Calculated properties

1. MgO6PtRa2 (space group Fm-3m): r2SCAN meta-GGA magnon stiffness constant D 402 meV Å², exchange stiffness parameter 2.3 pJ/m
2. PtScZnZr (space group Pmmm): r2SCAN meta-GGA Pt-site Vzz 13.7 ×10²¹ V/m², asymmetry parameter of the electric field gradient at Pt 0.35